Calculated properties

Task: estimate the r2SCAN on HSE06 geometries result for the V_C-P_Si complex in 4H-CSi (P6₃mc, no. 186) (4H polytype, charge 0, spin 1/2, on the quasi-cubic site of C and the quasi-cubic site of Si, about Cs symmetry, nucleus: C with 4 Si at 1.88 to 1.91 Å, 4.76 Å from the atom with the most spin, mean of 2 alike).
Answer: Voronoi atomic spin population ρ 0.046 electrons